Simulation summary

| crystal | case | method | result |
|---|---|---|---|
| reaction SiF2(CH3)(N(CH3)2) + HF → SiF3N(CH3)2 + CH4 in the gas phase | - | ωB97X-D3(BJ) | length of the newly formed Si–F bond in the first product 1.58 Å; Mayer bond order (MBO) of the newly formed Si–F bond in the first product 1.15; Hirshfeld partial charge on the Si atom of the first product 0.60 e; r_H–C (new bond in product 2) 1.10 Å; Mayer bond order of the new H-C bond in the second product 1.00 |
| the second intermediate in the aqueous cleavage of the Si-F bond of Si(OH)3-F by water | 6 further explicit waters, in pure water, associative path; at this point: adduct | B3LYP-D4/C-PCM | r(Si–F_leaving) 1.797 Å |